First-principles data

[r²SCAN] As on Ga's site with added H near the interface of Al2O3 on cation-terminated In0.5Ga0.5As(001), 3.1 Å into the In0.5Ga0.5As from interface 1, the upper cation-terminated (001) face of In0.5Ga0.5As against Al2O3 (remark: one site in one model; one charge is only metastable; its depth differs with its charge; the same calculation in HSE06 missed its lab check): 0/-1 trap level above the In₀.₅Ga₀.₅As valence band edge = 0.52 eV
[HSE06] near-interface Ga vacancy in a pseudomorphic In₀.₅Ga₀.₅As/InP(001) heterostructure, 8.1 Å into the In0.5Ga0.5As from interface 1, at a site bonded to 4 As (remark: one site in one model; a metastable level; the defect moves or rebonds away from this site; this method missed its lab check): +3/+2 trap level above the In₀.₅Ga₀.₅As valence band edge = 0.15 eV, depth of the (+3/+2) level below the In₀.₅Ga₀.₅As conduction band minimum = 0.36 eV, +3/+2 trap level above the InP valence band edge = 0.62 eV, depth of the (+3/+2) level below the InP conduction band minimum = 0.70 eV